Formula & Space group & Functional & Remark & Result & experiment \\
\hline
trigonal AlSbSe$_{2}$Te & P3m1 & rev-vdW-DF2 & - & E$_{form}$ -0.46 eV/atom & - \\
AgInS2 & Pna21 & HSE06 hybrid DFT & doubtful: the k-mesh, or the interpolation on it, may be too coarse & R at 589 nm 21.42 %; 589 nm refractive index 2.684; k (589 nm) 0.302 & AgInS2 (chalcopyrite, I-42d): refractive index = 2.5 \\